ZnAl4S7 (Pmn21, no. 31) / r2SCAN+rVV10 / rms displacement along one axis at 0 K (Zn) 0.053 Å / rms displacement along one axis at 0 K (Al) 0.053 Å / rms displacement along one axis at 0 K (S) 0.056 Å
CuAuF6 (P21/c) / r2SCAN+U / quadrupole coupling size (Au) 219 MHz / highest NQR line (Au) 110 MHz